Calculated properties

Crystal; Space group; Case; Method; Computed smallest direct gap [eV]
orthorhombic ordered InP0.75As0.25; Amm2; uniaxial [001] strain of +2%, laterally clamped; HSE06@PBE; 0.897
monoclinic InGa2Al3N6; Cm; biaxial ε_∥ = +1.2%, (010) plane; HSE06@PBE; 2.951
monoclinic YAlN2; C2; -; PBEsol; 2.137
orthorhombic bismuth selenide chloride; Pnma; with the lattice vectors of BiSCl; HSE06@PBE; 1.916
tetragonal In2GaAlP4; I-4; -; PBE0@PBE; 2.936
trigonal WMoSeTe3; P3m1; under biaxial strain of +2.4% in the (0001) plane, other dimensions fixed; PBE0@PBE; 1.679
cubic cadmium aluminum oxide; Fd-3m; with the lattice vectors of ZnAl2O4; LDA; 3.129
K3CO3F; R-3c; +2% biaxial strain in the (10-10) plane, other dimensions held; HSE06@PBE; 5.456